Simulation summary

* LaFeC (space group #12): r2SCAN meta-GGA average iron spin moment with its induced spin polarisation included 1.24 μ_B
* Zr3Mn2In (space group #123): r2SCAN meta-GGA average manganese spin moment with its induced spin polarisation included 2.68 μ_B
* C8H9F8N4NiP (space group #129): r2SCAN+rVV10 average nickel spin moment with its induced spin polarisation included 2 μ_B
* pyrochlore Y2Rh2O7: r2SCAN meta-GGA average rhodium spin moment with its induced spin polarisation included 1 μ_B
* FeOF (space group Pmmn): r2SCAN meta-GGA average iron spin moment with its induced spin polarisation included 4.78 μ_B
* BaMgCoF6 (space group #15): r2SCAN+U average cobalt spin moment with its induced spin polarisation included 3 μ_B
* CrXeF6 (space group #14): r2SCAN+U+rVV10 average chromium spin moment with its induced spin polarisation included 2 μ_B
* SrMnGe (space group P4/nmm): r2SCAN meta-GGA average manganese spin moment with its induced spin polarisation included 4.56 μ_B